trigonal ordered AlAs₀.₅Sb₀.₅ (P3m1), P dopant on an As site, 1/9 substitution by DFT (PBEsol) -> substitution energy -0.1 eV